DFT results

monoclinic Bi₂Sb₄SeTe₈ (Cm), +3.6% biaxial strain in the (001) plane, other dimensions held by HSE06+D3 → calculated band gap 0.59 eV